Simulation summary

At the N12 level, Fe2Co2Al3Si in P4/mmm (P4/mmm order with 17% unlike pairs) (remark: doubtful: it includes the strain energy of another functional's geometry) shows an energy relative to the P4/mmm ordering with 8% unlike pairs of 32.92 meV atom⁻¹.